Calculated properties

An N atom (in a molecule with no bond to the surface; bonded to 2 C and Si; accepting an H bond from O; one of 2 alike) of intact adsorbed SiH(NMe2)3 on OH-terminated amorphous SiO2 (4.1 OH nm⁻²) (coverage 0.69 per nm²) was studied in r²SCAN on r²SCAN+rVV10 geometries (remark: one small patch, and a learned potential made the glass; the surface is metastable, as it has a lower form), where its ground-state QTAIM charge of N equals -1.55 e, its Bader charge on N in the core-hole state, including the charge of the hole equals -1.34 e, its extra electrons in the adsorbate's Bader volumes with the core hole relative to the ground state (overestimate of charge transfer) equals 0.10 and its highest minus lowest initial-state N 1s core-level shift (CLS) among like atoms equals 0.25 eV.

The C_N-Ti_Si associate in beta-Si3N4 (charge -1, on the N site with 3 Si at 1.73 to 1.74 Å) was studied in r2SCAN, where its N Bader charge averaged over 2 atoms located 3.6 Å from the center of the defect equals -2.31 e and its N Bader charge (one atom, 3.9 Å from the defect center) equals -2.32 e.

Within r²SCAN on r²SCAN+rVV10 geometries, an N atom (in C3H9AlNO; bonded to 2 H and Al; accepting an H bond from N, donating an H bond to N) of the adsorbed product of the step N-AlMe(OiPr)* + NH3 → N-Al(NH2)(OiPr)* + CH4 (earlier: AlMe2(OiPr) monomer binds at N-H and loses Me as CH4) on AlN(10-10), with one NH2 on each top Al and one H on each top N (coverage 1.08 per nm²) (remark: the product may have lower forms) is found to have a ground-state QTAIM charge of N of -1.63 e, a Bader charge on N in the core-hole state, including the charge of the hole of -1.41 e and an extra electrons in the adsorbate's Bader volumes with the core hole relative to the ground state (overestimate of charge transfer) of 0.19.